Simulation summary

| formula | case | theory | transition-state shift in the cell's outward dipole with respect to the surface before the reaction step [e Å] | Hirshfeld (stockholder) charge of the reacting Si atom in the transition structure [e] | Hirshfeld (stockholder) charge of the reacting H atom in the transition structure [e] | Hirshfeld (stockholder) charge of the reacting Al atom in the transition structure [e] | Hirshfeld (stockholder) charge of the reacting C atom in the transition structure [e] | difference in surface-normal dipole per cell, reacted surface without any gaseous product minus the step's starting surface (positive towards the vacuum) [e Å] |
|---|---|---|---|---|---|---|---|---|
| 2×1-reconstructed Si(100) surface with each dimer atom capped by a single hydrogen atom | reaction Si-H* + AlMe2Cl → Si-AlMeCl* + CH4 (ligand exchange on a hydrogen-ended surface), 1.18 nm² cell | r2SCAN+rVV10 | 0.15 | 0.00 | 0.00 | 0.39 | -0.19 | 0.04 |